{"formula": "thermal ALD of Mo on Mo(110) using CpMo(CO)2(NO) followed by HCOOH", "case": "doses: 10 Pa for 2 s then 100 Pa for 10 s, with 5 s purges", "xc": "a mean-field microkinetic model on r²SCAN+rVV10//rev-vdW-DF2 (worse than guessing on published processes)", "remark": "this model missed its lab check; the model has no sink for the precursor's carbon, so any that stays limits growth; saturation is unsure, as dense layers rebuild the surface; no growth of Mo, with solid C favoured; that may be false, as this functional puts deposition too far uphill", "net growth per cycle (GPC) of Mo at 100 °C [atoms/nm²]": 0.00, "net growth per cycle (GPC) of Mo at 200 °C [atoms/nm²]": 0.00, "net growth per cycle (GPC) of Mo at 300 °C [atoms/nm²]": 0.00, "net growth per cycle (GPC) of Mo at 400 °C [atoms/nm²]": 0.00}